Calculated properties

[optB88-vdW] Ta2K3AsO9 (No. 164): computed minimum vertical band gap = 2.840 eV